DFT results

B₆P₅N (Cm), +4.5% shear strain between [100] and [010] / PET-OMAD-S+D3(BJ) (machine-learned potential) / energy relative to the unstrained cell: 10.89 meV/atom / shear stress: 7.525 GPa